Simulation summary

## ZrWTi2C4 (R-3m), +1.5% biaxial strain in the (0001) plane
PBEsol results
lattice constant a: 3.157 Å
lattice constant c: 30.24 Å
density: 7.995 g/cm³
mean distance to the nearest neighbour: 2.200 Å
shortest distance from Ti to its first shell of neighbours: 2.185 Å
longest distance from Ti to its first shell of neighbours: 2.200 Å